| Formula | System | Method | Remark | Energy relative to the rock-salt phase [meV per formula unit] |
|---|---|---|---|---|
| wurtzite CaO with 1 Zn for Ca in 16 formula units | stress-free | HSE06 on r²SCAN+rVV10 geometries | not checked against measurements; the wurtzite cell's phonons weren't tested | 134.8 |